Simulation summary

Cd7STe6 (R3m), Al substituting for Cd (site 5 of 7), 1 in 21 by PBEsol+D3(BJ) (remark: doubtful: it includes the strain energy of another functional's geometry) => substitution energy 0.27 eV
AlZn8Mg3 (R3m), gallium dopant on an aluminum site, 1 in 4 by SevenNet-l3i5 (machine-learned potential) => substitution energy -0.04 eV
roquesite (copper indium disulfide), strontium dopant on an indium site, 1 in 8 by GAM (remark: doubtful: it includes the strain energy of another functional's geometry) => substitution energy -1.18 eV
MgAl2O4 (magnesium aluminium oxide) (Cmcm), sulfur dopant on an oxygen site (next to 2 Al and 2 Mg), 1 in 40 by vdW-DF-cx (remark: doubtful: it includes the strain energy of another functional's geometry) => substitution energy 5.88 eV
Hg3BeS4 (I-42m), silver dopant on a mercury site (site 1 of 2), 1 in 24 by r2SCAN+D4 => substitution energy 0.80 eV
UIn3 (Pm-3m), Si substituting for In, 1 in 24 by r2SCAN (remark: doubtful: it includes the strain energy of another functional's geometry) => substitution energy 0.57 eV
Mo2W2Ta (R-3m), titanium dopant on a tungsten site, 1 in 14 by PBEsol => substitution energy -0.38 eV
LaCsSTe (R3m), yttrium dopant on a lanthanum site, 1 in 13 by PBEsol => substitution energy 0.23 eV
CaTi2O4 (Cmcm), Mg substituting for Ca, 1 in 6 by r2SCAN => substitution energy 1.48 eV
PdZrWSe6, Cl substituting for Se (site 4 of 6) in a sheet, 1 in 18 by LDA (remark: doubtful: it includes the strain energy of another functional's geometry) => substitution energy -0.47 eV
NiTiSi (P-62m), germanium dopant on a silicon site (next to 3 Ni and 6 Ti), 1 in 9 by BEEF-vdW => substitution energy 0.50 eV
V10Si6C (P-31m), niobium dopant on a vanadium site (site 3 of 3), 1 in 20 by r2SCAN => substitution energy -0.18 eV
InAl5P4Sb2 (P1), Te substituting for P (site 2 of 4), 1 in 12 by PBEsol => substitution energy 1.01 eV
ScZrN (P3m1), C substituting for N, 1 in 9 by r2SCAN => substitution energy 2.07 eV
1T-platinum(IV) selenide, silver dopant on a platinum site, 1 in 9 by r2SCAN+D3(BJ) => substitution energy 1.61 eV
SrCuInS3 (Cmcm), Br substituting for S (5-fold site), 1 in 18 by r2SCAN => substitution energy 0.30 eV
L10 IrNb, palladium dopant on an iridium site, 1 in 16 by HSE06 (remark: doubtful: it includes the strain energy of another functional's geometry) => substitution energy 0.36 eV
cubic perovskite BaNbO3 (Pm-3m), Rh substituting for Nb, 1 in 7 by HSE06 => substitution energy 4.11 eV
Al4Cu3PdLa2 (P-4m2), tin dopant on an aluminum site (site 1 of 3), 1 in 16 by SevenNet-0 (machine-learned potential) => substitution energy 0.05 eV
Zr6B2CS3 (P-1), Cl substituting for S (site 1 of 2), 1 in 9 by HSE06 => substitution energy 1.13 eV
Hg2CuBSe4 (I-4), zinc dopant on a copper site, 1 in 5 by PBEsol+D3 (remark: doubtful: it includes the strain energy of another functional's geometry) => substitution energy -0.12 eV
SrHOBr (C2/m), sulfur dopant on an oxygen site, 1 in 8 by HSE06 => substitution energy 2.96 eV
InBiO2 (R-3m), Cd substituting for In, 1 in 7 by PBEsol (remark: doubtful) => substitution energy 1.05 eV
Y4C5 (Pbam), boron dopant on a carbon site (site 1 of 3), 1 in 20 by PBEsol => substitution energy 1.06 eV
Bi2MnNiO6 (P21/c), Sb substituting for Bi, 1 in 8 by r2SCAN+rVV10 => substitution energy 0.50 eV
Cu2MgSiS4 (Pmn21), antimony dopant on a silicon site, 1 in 4 by PBEsol => substitution energy 2.58 eV
Ga2In6Sr (P4/mmm), thallium dopant on a gallium site, 1 in 8 by PBEsol => substitution energy 0.42 eV
ZrTiCN (R3m), selenium dopant on a nitrogen site, 1 in 7 by r2SCAN => substitution energy 3.57 eV
Cu3Y3Sb4 (I-43d), germanium dopant on an antimony site, 1 in 16 by LDA (remark: doubtful: it includes the strain energy of another functional's geometry) => substitution energy 0.84 eV
CaB2C2 (I4/mcm), sodium dopant on a calcium site, 1 in 8 by PET-OMat-S (machine-learned potential) => substitution energy 2.08 eV
Al3CuY3Si2 (P31m), cadmium dopant on an aluminum site, 1 in 9 by HSE06 (remark: doubtful: it includes the strain energy of another functional's geometry) => substitution energy 0.50 eV
Al4InAg3La2 (P-4m2), gold dopant on a silver site (5-fold site), 1 in 12 by r2SCAN+SOC (remark: doubtful: it includes the strain energy of another functional's geometry) => substitution energy -1.37 eV